[RPBE] CeCo3B2 in P6/mmm: speed of sound for longitudinal waves = 6.44 km/s, transverse sound speed c_T = 3.63 km/s, θ_Debye = 535 K [lab value: Debye temperature = 278 K (calorimetric, specific heat)]
[DFT (r2SCAN)] Co2TiSi in Fm-3m: energy required to separate the solid into free neutral atoms = 5.39 eV per atom
[B3LYP] calcite-type iron borate, on the r2SCAN+U structure: theoretical band gap = 3.57 eV
[BLYP] TmAu2 in I4/mmm: a = 3.795 angstrom, lattice constant c = 9.109 angstrom [lab value: a = 3.648, c = 8.9 Å (MoSi2 type)]